Calculated properties

monoclinic Ti$_2$ZrHfGe$_4$Si$_4$ [C2, no. 5], +2.4% uniaxial strain along [100], other dimensions held | DFT (PBEsol) | average nearest-neighbour interatomic distance 2.668 Å | minimum distance from Hf to its nearest neighbors 2.686 Å | maximum distance from Hf to its first-shell neighbors 2.897 Å